Calculated properties

DFT (PBEsol) predicts that a 2D slab of tungsten ditelluride has an electron work function of 4.43 eV.

DFT (PBEsol) predicts that a sheet of NbWTe3S has an electron work function of 5.01 eV.

hybrid DFT (HSE06) gives a 2D slab of niobium disulfide (remark: doubtful: this k-mesh is coarse for a metal) an electron work function of 5.36 eV.

WC gives a 2D slab of TaMoS4 an electron work function of 6.05 eV.

DFT (PBEsol) predicts that a 2D slab of ZrSnSe4 (-0.8% biaxial strain in its plane) has an electron work function of 5.67 eV.

RPBE gives a 2D slab of TaWS4 an electron work function of 5.74 eV.

DFT (PBEsol) gives a 2D slab of carbon (-1% biaxial strain in its plane) an electron work function of 4.22 eV.

DFT (r2SCAN) gives a 2D slab of molybdenum ditelluride an electron work function of 4.69 eV.

DFT (r2SCAN) gives a 2D slab of PdNb2Te6 (+1.5% biaxial strain in its plane) an electron work function of 4.93 eV.

DFT (LDA) predicts that a 2D slab of ordered ZrS0.5Se1.5 (on the lattice of Mo2SSe3) (remark: doubtful) has an electron work function of 5.39 eV.

DFT (PBEsol) gives a 2D slab of ReSSe an electron work function of 4.42 eV.

DFT (PBE) predicts that a 2D slab of AuGaSSe (on the lattice of InGaSSe) (remark: doubtful) has an electron work function of 5.24 eV.

RPBE gives a sheet of TiSSe an electron work function of 5.30 eV.

DFT (PBEsol) predicts that a 2D slab of Re2VS4Se2 (remark: doubtful) has an electron work function of 4.03 eV.

vdW-DF-cx gives a 2D slab of SnZrBi2Br2 an electron work function of 4.46 eV.

DFT (PBEsol) gives a 2D slab of HfSeTe (on the lattice of VSeTe) (remark: doubtful) an electron work function of 4.84 eV.